Computed values

monoclinic P21/c HfO2 with 12.5% cation-site Sc doping and 3.12% of O sites vacant for charge compensation, +2% biaxial strain relative to the polar phase's (001) plane, lowest-energy orientation for this phase, one Hf28Sc4O62 SQS cell by r²SCAN+rVV10 -> in-plane film stress, averaged over the two in-plane directions (tensile > 0) 0.2 GPa